First-principles data

Task: estimate the harmonic transition-state theory on r²SCAN+rVV10//rev-vdW-DF2 result for the reaction HCOOH* → CHOH* + O* on Mo(110) precovered with 6.2 O per nm² (1.12 nm² cell) (remark: the same calculation in rev-vdW-DF2 missed its lab check on clean surfaces' barriers; the barrier may be too high, as the path starts above the reactants' lowest state).
Answer: log10 of the forward rate constant in s⁻¹ (200 °C) 8.2, log10 of the forward rate constant in s⁻¹ (300 °C) 9.1 and log10 of the forward rate constant in s⁻¹ (400 °C) 9.7

Task: estimate the r2SCAN result for a pair of substitutional copper (replacing rhodium) and interstitial oxygen atoms in cubic Rh (space group Fm-3m, cubic) (supercell: 108 sites, separation: 1.84 Å, shared host neighbors: none, Rh neighbors of O: 3).
Answer: shortest O-Rh distance 1.92 Å

Q: What does PBE0-D3(BJ)/SMD//B3LYP-D4 give for the aqueous cleavage of the Si-H bond of SiH2(CH3)-H (a cluster model of hydrogen-rich SiC or SiCO) by HF2⁻ (3 further explicit waters, etchant at 1 mol/L, associative path) (remark: this method missed its lab check; the change with temperature is unreliable)?
A: The log10 of the Eyring rate per bond in s⁻¹ (80 °C, 1 mol/L of etchant) is -0.7.

Task: estimate the rev-vdW-DF2 result for the reaction CNH2* → NH2* + C* on Al/Cu-terminated η2-CuAl(001) (axes b < c < a) (remark: this method missed its lab check).
Answer: activation barrier from the adsorbed reactant 0.79 eV

Task: estimate the r2SCAN result for C at the Σ5 (310)[001] symmetric tilt grain boundary in bcc W (interstitial, 6.3 solute atoms per nm²) (remark: the solute changed the boundary's structure).
Answer: shortest C-W distance 2.27 Å, Bader charge of the C solute -1.56 e and expansion normal to the boundary, relative to the clean one 0.10 Å

Task: estimate the HSE06 result for Mo on Ga's site in zinc-blende GaAs (space group F-43m) (net spin 1 μB at charge 0 and 0 μB at charge -1) (remark: the spin is unsure).
Answer: mass-weighted displacement ΔQ between the charge states (0/-1) 1.05 amu^½ Å and largest displacement of an atom between the charge states (0/-1) 0.04 Å

Task: estimate the r²SCAN+rVV10 on rescaled rev-vdW-DF2 geometries result for the Al-terminated NiAl(100) surface with one Al atom at 2.9 Å depth replaced by Nb (remark: the same calculation in rev-vdW-DF2 missed its lab check on pure metals).
Answer: segregation energy (from the like site 5.7 Å deep, negative if this site is favored) -0.21 eV

Task: estimate the RPBE//r²SCAN+rVV10 result for Ge(100)-(2×1) passivated with one H per dimer atom, in which 3.1 H/nm² have been swapped for Br (1.28 nm² surface cell) (remark: r2SCAN+rVV10 missed its lab check on level shifts).
Answer: shift of the vacuum level from the unmodified surface (against the potential deep in the slab) 0.87 eV

Q: What does r²SCAN+rVV10 give for the reaction O-AlEt2* + OH → O-AlEt(OH)* + Et (ligand's substitution by a radical; following O-H* + AlEt3 → O-AlEt2* + C2H6; the grafted Al is bonded to one O and one OH of the surface) on α-cristobalite SiO<sub>2</sub>(101) with 4.9 Q3 silanols (single Si-OH) per nm² (1.63 nm² surface cell)?
A: The zero-point correction to the transition-state energy (relative to the separated reactants) is 0.06 eV and the zero-point correction to the reaction energy (from the separated reactants to the separated products) is -0.01 eV.

Q: What does HSE06 give for Se on F's site in rhombohedral YOF (space group R-3m)?
A: The distance from the Se atom to its nearest neighbour, O (charge +5) is 1.72 Å, the displacement of the Se atom from the lattice site (charge +5) is 2.24 Å, the distance from the Se atom to its nearest neighbour, O (charge +1) is 1.86 Å, the displacement of the Se atom from the lattice site (charge +1) is 0.68 Å, the distance from the Se atom to its nearest neighbour, Y (charge -1) is 2.56 Å and the displacement of the Se atom from the lattice site (charge -1) is 0.15 Å.

Q: What does rev-vdW-DF2 give for cobalt 5-mer on clean hexagonal La<sub>2</sub>O<sub>3</sub>(0001) (adsorbed without reacting with the surface) (remark: the same calculation in r2SCAN+rVV10 missed its lab check)?
A: The energy of the heaped or upright form less the flat-lying form is -0.50 eV.

Q: What does optB88-vdW//rev-vdW-DF2 give for the reaction Ru(Me-amd)2(CO)2* → Ru(Me-amd)2(CO)* + CO* on Ru(0001) precovered with 23.9 B per nm² (1.59 nm² cell, Me-amd: N,N'-dimethylacetamidinate) (remark: the same calculation in rev-vdW-DF2 missed its lab check on clean surfaces' barriers; the barrier may be too high, as the path starts above the reactants' lowest state; the surface itself rearranges; the search may have missed a lower arrangement of the layer; the clean surface was searched harder than the layer; it binds differently on the clean surface)?
A: The energy of the transition state less that on the clean surface, both relative to the gas is 4.26 eV.

Task: estimate the r²SCAN+rVV10//rev-vdW-DF2 result for the decomposition of chemisorbed or physisorbed SiFI2 to surface-bound SiI2 and F on Si/Ti-terminated Ti5Si3(0001) (remark: the same calculation in rev-vdW-DF2 missed its lab check; run without spin, with rev-vdW-DF2's change with spin added; the program warned about an electronic state; the saddle has no imaginary mode on a rigid slab; the barrier may be too low, as DFT didn't follow the whole path).
Answer: activation barrier from the adsorbed reactant 0.83 eV

Task: estimate the B3LYP-D4/C-PCM result for the first transition state in the aqueous cleavage of the Si-O bond of Si(OH)3-OAs(OH)2 (a cluster model of arsenic-doped oxide) by H3PO4 with H3O⁺ (3 further explicit waters, etchant at 1 mol/L, its parts already together, associative path; at this point: Si-O forms and H transfer).
Answer: Si-O distance (bond to the leaving group) 1.651 Å, magnitude of the imaginary frequency 453 cm-1, Si-O distance (forming bond) 1.927 Å and angle between the forming bond and the bond to the leaving group 86 degrees

Task: estimate the HISS result for a near-interface Si-O bond (regular, non-defective) in SiO<sub>2</sub> on polar-face 4H-SiC, structural model 3 (0.2 Å into the amorphous SiO2 from interface 1, the Si face, (0001), of 4H-SiC against SiO2, total charge 0, reaction: Si-O + H2O → Si-OH + H-O) (remark: one path at one site in one model; a route with other bond changes is lower; an end point may not be fully relaxed; HSE06 and r2SCAN have different tops; not checked against measurements).
Answer: forward barrier 1.65 eV and reverse barrier 1.88 eV

Q: What does PBEsol on r²SCAN+rVV10 geometries give for a short-circuited Ru(0001)/HfO<sub>2</sub>(111)/Ru(0001) capacitor with a polar Pca2_1 film (6 cation planes thick, hcp Ru strained to fit the film, abrupt single-domain model, polarization counted from cubic fluorite, with 1/2 O removed and 1/2 N added for each outermost cation at its top interface) (remark: not checked against measurements)?
A: The difference between the polarities in the two interfaces' mean electron barrier (polarized up minus down) is -0.19 eV and the energy difference between the polarities (polarized up minus down) is -0.22 J/m².

Task: estimate the PBEsol on HSE06 geometries result for Mn on Ga's site next to interstitial N in wurtzite GaN (space group P63mc) (charge 0, spin 5/2, about C1 symmetry, nucleus: Ga with 4 N at 1.85 to 1.92 Å, 3.62 Å from the atom with the most spin) (remark: a state with opposed spins is lower; not HSE06's ground state; the isotropic part lacks core polarization).
Answer: isotropic ⁶⁹Ga hyperfine coupling a -14.5 MHz and axial ⁶⁹Ga hyperfine coupling b (A∥ = a + 2b) -0.81 MHz

Task: estimate the PBEsol ΔSCF on HSE06 geometries result for an O atom (bonded to 4 Al at 1.88 to 2.02 Å; 4.5 Å from the defect's centre; 2.8 Å into the amorphous Al2O3 from the interface at the Si face (0001) of 4H-SiC) at interstitial H (charge +1; 1.2 Å into the amorphous Al2O3 from the interface at the Si face (0001) of 4H-SiC) in a stack of Al<sub>2</sub>O<sub>3</sub>/4H-SiC(0001) interface (remark: atoms' shifts narrowly missed their lab check; one small model of the interface).
Answer: core-level O 1s binding-energy shift (relative to the mean line inside the amorphous Al2O3 without the defect) 0.11 eV, initial-state part of the O 1s shift (relative to the mean line inside the amorphous Al2O3 without the defect) 0.45 eV and final-state (screening) part of the O 1s shift (relative to the mean line inside the amorphous Al2O3 without the defect) -0.34 eV

Task: estimate the PBEsol on HSE06 geometries result for the Ge–O complex (Ge<sub>Al</sub>–O<sub>N</sub>) in wurtzite AlN (charge -1, spin 1/2, about C1 symmetry, nucleus: Al with 4 N at 1.88 to 1.90 Å, 5.15 Å from the atom with the most spin) (remark: this charge is never the stable one).
Answer: quadrupole coupling eQVzz/h of ²⁷Al 2.01 MHz and net spin on the atom (in its Voronoi cell) 0.008 electrons

Q: What does HSE06 give for As replacing Ga near the interface of Al<sub>2</sub>O<sub>3</sub> on As-terminated GaAs(001) (d = 2.5 Å from interface 2 into GaAs, bottom As-terminated (001) face of GaAs facing Al<sub>2</sub>O<sub>3</sub>, 4-fold As coordination) (remark: one site in one model; a metastable level; this method missed its lab check)?
A: The transition level above valence band of GaAs (+2/+1) is 0.12 eV, the transition level below conduction band of GaAs (+2/+1) is 1.13 eV, the transition level above valence band of amorphous Al2O3 (+2/+1) is 3.78 eV, the transition level below conduction band of amorphous Al2O3 (+2/+1) is 1.66 eV, the transition level above valence band of GaAs (+1/0) is 0.12 eV and the transition level below conduction band of GaAs (+1/0) is 1.13 eV.

Q: What does DD-r²SCAN give for Ti at the Zr position (Ti<sub>Zr</sub>) in monoclinic ZrO<sub>2</sub> (total magnetic moment 1 μB for q = -1 and 2 μB for q = -2) (remark: from an extrapolated curve; such barriers missed their lab check, and real ones can be far lower)?
A: The classical capture barrier from the configuration-coordinate curves (electron capture at charge -1) is 0.02 eV and the Marcus capture barrier (electron capture at charge -1) is 0.03 eV.

Task: estimate the r²SCAN with half a core hole result for an O atom (neighbours Ga at 1.84 Å (which has 4 O), In at 2.12 Å (4 O), In at 2.16 Å (5 O)) in amorphous phase of InGaZnO<sub>4</sub> (270 K/ps quench) (undefected host, quenched structure no. 7, broadening width 1 eV, energies corrected to reproduce the experimental peak in ZnO) (remark: not checked against measurements; a learned potential made the glass).
Answer: peak cross-section of the O K-edge absorption (1st of 5 peaks) 0.99 Mb, peak cross-section of the O K-edge absorption (2nd of 5 peaks) 0.96 Mb, peak cross-section of the O K-edge absorption (3rd of 5 peaks) 1.14 Mb, peak cross-section of the O K-edge absorption (4th of 5 peaks) 0.59 Mb and peak cross-section of the O K-edge absorption (5th of 5 peaks) 0.44 Mb

Q: What does r2SCAN give for interstitial Ir in Si-rich a-SiN:H (13 at.% H) (E<sub>F</sub> − E<sub>VBM</sub> = E<sub>g</sub>/2) (remark: not checked against measurements; the glass is a bond-switching model; no lower charge was tried)?
A: The most stable charge state is -1 e.

Q: What does r²SCAN+rVV10 give for wurtzite AlN with Ca on 8.33% of the cation sites and Ti on 8.33% of the cation sites ((0001) film at -3% biaxial strain, one quasi-random Al40Ca4Ti4N48 cell, lowest unconstrained path found for polarization reversal in 48 formula units) (remark: not checked against measurements)?
A: The switching barrier is 89.8 meV per formula unit.